hexagonal BaZnSi (P63/mmc, #194) was studied in DFT-r2SCAN, where its Ba 5d partial density of states at the Fermi level per eV per Ba atom equals 0.30, its Zn 3d partial density of states at the Fermi level per eV per Zn atom equals 0.008 and its Si 3p partial density of states at the Fermi level per eV per Si atom equals 0.24.
orthorhombic Ba4PI3 (Cmmm, #65) was studied in r²SCAN+rVV10, where its plasma frequency ω_p equals 2.65 eV, its √⟨v_F²⟩ equals 5.12 ×10⁵ m/s, its resistivity–mean free path product (ρλ) equals 38.0 ×10⁻¹⁶ Ω m², its ħω_p,min equals 2.60 eV, its largest principal value of ω_p equals 2.73 eV and its figure of merit ρλ along the optimal transport axis equals 33.9 ×10⁻¹⁶ Ω m².
paraelectric tin thiohypodiphosphate was studied in DFT-r2SCAN, where its average Bader charge of Sn equals 1.15 e, its average Bader charge of P equals 1.32 e and its average Bader charge of S equals -0.82 e.
Within DFT-r2SCAN, hexagonal BaHfAu2Ga2 (P-6m2, #187) is found to have a density of states at the Fermi level of 0.53 per eV per atom.
V2Ir3Pt3 (Pm) was studied in DFT-r2SCAN, where its DOS at E_F with SOC equals 0.73 per eV per atom and its cohesive energy per atom with spin-orbit coupling (SOC) equals 5.95 eV per atom.
Within DFT-r2SCAN, orthorhombic Ti3Nb2Zn3 (Immm, #71) is found to have an average Bader charge of Ti of 0.99 e, an average Bader charge of Nb of 0.03 e and an average Bader charge of Zn of -1.01 e.
Within DFT-r2SCAN, tetragonal La2TiRh3As4 (P-4m2, #115) is found to have a ħω_p (intraband, unscreened) of 2.67 eV, a smallest principal Drude plasma energy ħω_p of 0.69 eV, an energy of the lowest-lying plasmon of 16.61 eV, a percentage of solar radiation absorbed by an opaque slab of 50 %, a luminous transmittance of a 10 nm thick film of 30 % and a bandwidth of hyperbolic dispersion of 0.00 eV.
Y6Mg23Ru (Fm-3m) was studied in DFT-r2SCAN, where its computed band-gap energy equals 0.00 eV.
Within r²SCAN+rVV10, triclinic C5H5CoN5O3 (P-1, #2) is found to have a first-neighbor distance r(O–H) of 0.98 Å, a first-neighbor distance r(C–H) of 1.08 Å, a NN N–N separation of 1.15 Å, a first-neighbor distance r(C–O) of 1.24 Å, a first-neighbor distance r(C–N) of 1.33 Å and a first-neighbor distance r(Co–N) of 2.08 Å.
hexagonal BaAgSb (P-6m2, #187) was studied in r²SCAN+rVV10 shifted to the HSE06 gap, where its computed onset energy in excess of the band gap E_g equals 1.06 eV, its direct absorption edge (α = 10 μm⁻¹) equals 1.93 eV, its optical absorption coefficient for vertical transitions at a wavelength of 589 nm equals 17 per μm and its photovoltaic efficiency limit of a 0.5 μm film from direct optical transitions equals 3.2 %.
Within DFT-r2SCAN, hexagonal Zr6MnAu2 (P-62m, #189) is found to have a reflectance dip wavelength of 500 nm and a R at the reflectance dip of 47 %.
Fe5Al6 (Immm) was studied in DFT-r2SCAN, where its compression modulus equals 129 GPa.